DFT results

formula	system	functional	remark	result	expt.
BeTe(110)–Ti₅Si₃ interface	-	r2SCAN with HSE06 band edges	this method failed a lab check: a barrier's change between two contacts on one III–V crystal; this method failed a lab check: a barrier's change between two nitrides or other such compounds on Si or Ge	electron barrier height 1.34 eV; hole barrier height 1.06 eV	-
P4/mmm FePt(001) on Fd-3m TiW(100) [bcc (100)]	-	r2SCAN+rVV10	-	ideal work of separation (W_sep) 4.63 J/m2; shortest film–substrate distance 2.43 Å; Φ(film) − Φ(substrate) 1.33 eV	-
Ge/Hg0.25Zn0.375Mg0.375S on Ge(110)	-	HSE06 with spin–orbit coupling	-	barrier height for holes going from the first layer to the second layer 2.078 eV; calculated energy gap of the first layer 0.716 eV; calculated energy gap of the second layer 2.539 eV	-
Ti₂AlN(0001) [P6₃/mmc] deposited on ThNi₂(10-11) [P6/mmm]	-	r2SCAN+rVV10	-	ideal work of separation (W_sep) 3.92 J/m2; shortest film–substrate distance 2.48 Å; Φ(film) − Φ(substrate) 1.45 eV	-
Ag(111) deposited on MgCO₃(10−14)	-	r2SCAN+rVV10	-	interlayer distance at the interface 2.65 Å	-
As in place of Si at the interface of MoSi2(001) on Si(110)	1.59×10¹⁴ per cm²	r²SCAN	a nearly equal site gives another shift; the contact is strongly strained; an idealized interface; this method failed its lab check	energy on the substitutional site in the interior of Si relative to the main interface site 0.70 eV; energy change on moving the impurity from the main interface site to a lattice site in the fifth silicon atomic layer 0.53 eV; relative energy (Si site in the 2nd Si atomic layer vs. main interface site) 0.00 eV; energy on the substitutional site in the first atomic layer of Si relative to the main interface site 0.04 eV; total energy with the impurity replacing Si in the first atomic layer of MoSi₂ minus that with it at the main interface site 0.21 eV; ΔE (substituting for Si in bulk MoSi₂, relative to the main interface site) 0.97 eV	-
In₀.₂₅Ga₀.₇₅As₀.₃₇₅P₀.₆₂₅/GaAs on a (110) GaAs substrate	-	HSE06 with spin–orbit coupling	-	barrier height for electrons going from the first layer to the second layer -0.075 eV; barrier height for holes going from the first layer to the second layer -0.235 eV; calculated energy gap of the first layer 1.614 eV; calculated energy gap of the second layer 1.304 eV	-
I41/a SrMoO4(001) on P42/nmc ZrO2(100)	-	r2SCAN+rVV10 with HSE06 band edges	-	barrier height for holes going from the film to the substrate -1.14 eV; barrier height for electrons going from the substrate to the film -1.65 eV	-
crystalline MoNi/amorphous HfSiO₄, interfacial oxygen 2 nm⁻²	-	r²SCAN	a learned potential made the glass; this method failed its lab check	metal gate effective work function 4.485 eV	-
Pnma PtSi(100) on Pmn21 Cu2ZnSiS4(010)	-	r2SCAN+rVV10	this method failed a lab check: work of separation	ideal work of separation (W_sep) 1.30 J/m2	-
4H SiC(0001)A deposited on ZrS₂(0001) [P-3m1]	-	r2SCAN+rVV10	-	ideal work of separation (W_sep) 1.67 J/m2; shortest film–substrate distance 1.77 Å; interface dipole potential -0.63 eV	-
Cu(001) on ZrO2(210) (polar orthorhombic hafnia structure)	-	r2SCAN+rVV10	this method failed a lab check: a work of adhesion's change between two substrates	separation work 1.17 J/m2; work of adhesion Wad (at most 2γ_metal) 1.17 J/m2; θc 115 °	Cu on ZrO2: work of adhesion = 0.65 J/m² (liquid metal)
Si(100)–HfSi interface, with interfacial Er	-	r2SCAN with HSE06 band edges	this method failed its lab check; 4f levels left out	electron barrier height 0.38 eV; hole barrier height 0.74 eV	-
amorphous SiO2/largely crystalline HfO2 with an oxide layer of 50% C and 50% Sr	-	r2SCAN with HSE06's opening	a learned potential made the glass	calculated slab bandgap 4.734 eV	-
NbTe₄(100) [P4/mcc] deposited on CdSe(10-10) [P6₃mc]	-	r2SCAN+rVV10	-	shortest film–substrate distance 2.88 Å; interface dipole potential -0.42 eV	-
Ti₃AlC₂(0001) [P6₃/mmc] deposited on CaMg₂Bi₂(0001) [P-3m1]	-	r2SCAN+rVV10	-	shortest film–substrate distance 2.87 Å; interface dipole potential 2.07 eV	-
AlAs(100) [F-43m]/LaYO₃(100) [Pnma] heterostructure	-	r2SCAN+rVV10 with HSE06 band edges	-	barrier height for holes going from the film to the substrate 3.00 eV; barrier height for electrons going from the substrate to the film -1.38 eV	-
Ba₂ZrO₄(001) [I4/mmm] deposited on LaYO₃(100) [Pnma]	-	r2SCAN+rVV10	-	ideal work of separation (W_sep) 0.71 J/m2; shortest film–substrate distance 2.58 Å; interface dipole potential -1.63 eV	-
CdGeAs₂(100) [I-42d]/MgSiAs₂(001) [I-42d] heterostructure, coincidence cell 3	-	HSE06	not checked against measurements	barrier height for holes going from the film to the substrate 0.38 eV; barrier height for electrons going from the substrate to the film -0.92 eV	-
largely disordered MgTc/amorphous Al₂O₃, interfacial oxygen 2 nm⁻²	-	r²SCAN	a learned potential made the glass; this method failed its lab check	metal gate effective work function 3.978 eV	-
InP(100)–Co interface	-	r2SCAN with HSE06 band edges	this method failed a lab check: a barrier's change between two contacts on one III–V crystal; this method failed a lab check: a barrier's change between two nitrides or other such compounds on Si or Ge	electron barrier height 0.42 eV; hole barrier height 0.92 eV	Co on InP: Schottky barrier for electrons = 0.46 eV ((100) face, 300 K, n-type, chemically etched surface, I-V), Schottky barrier for holes = 0.87 eV ((100) face, 300 K, p-type, chemically etched surface, C-V)
ZrAl₃(001) [I4/mmm] deposited on YPt₂(100) [Fd-3m]	-	r2SCAN+rVV10	-	ideal work of separation (W_sep) 4.04 J/m2; shortest film–substrate distance 2.51 Å; Φ(film) − Φ(substrate) -0.29 eV	-
LaN(100) [Fm-3m]/SrSiO₃(100) [C2/c] heterostructure	-	r2SCAN+rVV10 with HSE06 band edges	-	barrier height for holes going from the film to the substrate 4.62 eV; barrier height for electrons going from the substrate to the film -1.20 eV	-
In0.0625Al0.6875Ga0.25N/GaN on GaN(0001)	-	HSE06 with spin–orbit coupling	this method failed a lab check: barrier for holes	barrier height for holes going from the first layer to the second layer -0.394 eV	-